{"formula": "monoclinic zinc metavanadate", "sg": "C2, no. 5", "case": "sheared by +3.6% between the [010] and [001] axes", "xc": "BLYP", "strain energy per atom [meV/atom]": 1.815, "shearing stress [GPa]": 1.099}
{"formula": "orthorhombic ScInZnSe₃", "sg": "Cmcm, no. 63", "case": "biaxial ε∥ = +2%, (010) plane", "xc": "rev-vdW-DF2", "strain energy per atom [meV/atom]": 4.688, "mean in-plane stress σ∥ (positive = tensile) [GPa]": 1.580}
{"formula": "rhombohedral ScAlN₂", "sg": "R3m, no. 160", "case": "biaxial ε∥ = +2%, (0001) plane", "xc": "BEEF-vdW", "strain energy per atom [meV/atom]": 9.518, "mean in-plane stress σ∥ (positive = tensile) [GPa]": 5.899}
{"formula": "MgZnCd2Te4", "sg": "Cm", "case": "+1.5% biaxial strain in the (010) plane", "xc": "PET-MAD-S 1.6 (machine-learned potential)", "strain energy per atom [meV/atom]": 3.243, "mean in-plane stress σ∥ (positive = tensile) [GPa]": 1.043}
{"formula": "hexagonal GST-147", "case": "+0.8% [11̄00] uniaxial strain", "xc": "r²SCAN+rVV10", "strain energy per atom [meV/atom]": 0.392, "uniaxial stress σ (positive in tension) [GPa]": 0.497}
{"formula": "BaSnF6", "sg": "R-3m", "case": "+2% uniaxial strain along [11-20]", "xc": "r2SCAN meta-GGA", "strain energy per atom [meV/atom]": 1.320, "uniaxial stress σ (positive in tension) [GPa]": 1.353}
{"formula": "triclinic Hf₂NbV₅S₁₂", "sg": "P1, no. 1", "case": "biaxial ε∥ = +2.4%, (001) plane", "xc": "MACE-MPA-0 (machine-learned potential)", "strain energy per atom [meV/atom]": 5.799, "mean in-plane stress σ∥ (positive = tensile) [GPa]": 1.875}
{"formula": "GeSi4C4Sn", "sg": "I-4", "case": "-0.75% uniaxial strain along [001]", "xc": "DFT (PBEsol)", "strain energy per atom [meV/atom]": 0.503, "uniaxial stress σ (positive in tension) [GPa]": -1.633}
{"formula": "Ga2Al3P3As2", "sg": "R3m", "case": "+1% biaxial strain in the (0001) plane", "xc": "MACE-MPA-0 (machine-learned potential)", "strain energy per atom [meV/atom]": 2.404, "mean in-plane stress σ∥ (positive = tensile) [GPa]": 1.741}
{"formula": "monoclinic LaScTa₂O₈", "sg": "C2, no. 5", "case": "biaxial ε∥ = -2%, (100) plane", "xc": "r²SCAN+SOC", "strain energy per atom [meV/atom]": 9.837, "mean in-plane stress σ∥ (positive = tensile) [GPa]": -6.597}
{"formula": "tetragonal GaAl₂P₂As", "sg": "I4̄m2, no. 119", "case": "+4.5% (001) biaxial strain, out-of-plane dimension fixed", "xc": "PET-OMAD-S (machine-learned potential)", "strain energy per atom [meV/atom]": 41.53, "mean in-plane stress σ∥ (positive = tensile) [GPa]": 6.388}
{"formula": "rhombohedral MgBeZn₂Te₄", "sg": "R3m, no. 160", "case": "biaxial ε∥ = -0.8%, (101̄0) plane", "xc": "r²SCAN+D4", "strain energy per atom [meV/atom]": 1.049, "mean in-plane stress σ∥ (positive = tensile) [GPa]": -0.757}
{"formula": "CrB-type NbB", "sg": "Cmcm", "case": "+1.6% biaxial strain in the (001) plane", "xc": "SevenNet-0 (machine-learned potential)", "strain energy per atom [meV/atom]": 5.791, "mean in-plane stress σ∥ (positive = tensile) [GPa]": 4.839}
{"formula": "trigonal K₃HCl₂", "sg": "P3̄m1, no. 164", "case": "ε = +1.5% along [112̄0], all other strain components zero", "xc": "DFT-LDA", "strain energy per atom [meV/atom]": 0.569, "uniaxial stress σ (positive in tension) [GPa]": 0.468}
{"formula": "orthorhombic disilicon dinitride oxide", "sg": "Cmc2₁, no. 36", "case": "biaxial ε∥ = +0.8%, (100) plane", "xc": "r²SCAN+D3(BJ)-ATM", "strain energy per atom [meV/atom]": 1.378, "mean in-plane stress σ∥ (positive = tensile) [GPa]": 2.345}
{"formula": "α-silver gallium oxide", "sg": "R3̄m, no. 166", "case": "biaxial ε∥ = -3%, (0001) plane", "xc": "LAK", "strain energy per atom [meV/atom]": 24.23, "mean in-plane stress σ∥ (positive = tensile) [GPa]": -10.62}